Formula, System, Functional, Remark, Result
clean Ru(0001), "reaction AlMe3 → C3H8Al* + H* (by C-H scission; AlMe3 = trimethylaluminium), 1.01 nm² of surface per supercell", r2SCAN+rVV10, this method missed its lab check on barriers; a lower path may exist, "ETS − EIS, with the adsorbed state as initial state (IS) 0.58 eV; saddle-point energy relative to the isolated reactants -1.72 eV"
rhombohedral AlF3, W-on-Al substitution (WAl), DD-RSH-CAM, -, "nearest-neighbor W-F distance (charge state -5) 2.07 Å; W off-site displacement, q = -5 0.42 Å"
amorphous Al2O3 with 7.2 OH per nm², "MoO2Cl2 adsorbed on a full inhibitor layer of chlorotrimethylsilane (bound by SiMe3Cl + H* → SiC3H9* + HCl; 2.7 per nm²), less one molecule per cell,, 1.11 nm² cell", rev-vdW-DF2//r2SCAN+rVV10, not checked against measurements; one patch of a glass that a learned potential made; the slab has a lower form, molecular ΔE_ads (negative for binding) -0.93 eV
the reaction CH3CN* → CH2CN* + H* on Ni/Si-terminated NiSi(111), -, r2SCAN+rVV10//rev-vdW-DF2, not checked against measurements, "energy change of the surface reaction, each species adsorbed on its own -0.25 eV"